Calculated properties

monoclinic NiP4Pt [P2_1/c, monoclinic] by r²SCAN -> magnetic moment per atom 0.00 Bohr magnetons per atom
tetragonal CoGeNd [P4/nmm, tetragonal] by r²SCAN+rVV10 -> K_0 80 GPa
monoclinic Cu3LiMgS7Si2(010) surface [Cc, monoclinic] by r²SCAN -> surface energy 0.43 J m⁻²
orthorhombic C6Ge4Hf12PbTl [Amm2, orthorhombic], no spin by r²SCAN -> average volume per atom 16.5 Å^3/atom
orthorhombic In3RhS6 [Fdd2, orthorhombic] by rev-vdW-DF2 -> ΔH_f -0.56 eV per atom
rhombohedral As2K6TeZn(0001) surface [R-3m, rhombohedral] by r²SCAN+rVV10 -> semilocal IP 2.70 eV, electron affinity (semilocal DFT) 1.43 eV
tetragonal Ag4Bi2Cr16O56PbSr [I4, tetragonal] by r²SCAN -> calculated energy band gap 0.69 eV
defect chalcopyrite CoGa2S4 by r²SCAN -> elastic shear modulus 31 GPa, Young modulus 78 GPa
monoclinic BaO11Ti5(001) surface [P2_1/c, monoclinic] by r²SCAN (remark: perhaps lowered by a distortion) -> surface energy 0.90 J m⁻²
orthorhombic Mo2Nb2O11 [P2_12_12, orthorhombic] by r²SCAN -> magnetic moment per atom 0.00 Bohr magnetons per atom
orthorhombic B2Ru2Sc(111) surface [Fddd, orthorhombic], slab: large by RPBE -> energy of hydrogen adsorption with the revised Perdew–Burke–Ernzerhof (RPBE) functional -0.72 eV, energy of nitrogen adsorption with the revised Perdew–Burke–Ernzerhof (RPBE) functional -0.98 eV, DFT-RPBE ΔΔE_ads(H − N) 0.26 eV
Y5Sn3 [P63/mcm] by r²SCAN -> K_0 66 GPa